Simulation summary

Task: estimate the DFT (r2SCAN) result for La7Zn3N2 (Cmmm).
Answer: plasma frequency 2.99 eV, rms Fermi velocity 3.72 ×10⁵ m/s, resistivity times mean free path 21.4 ×10⁻¹⁶ Ω m², lowest plasma frequency 2.50 eV, highest plasma frequency 3.55 eV and resistivity times mean free path along best axis 16.1 ×10⁻¹⁶ Ω m²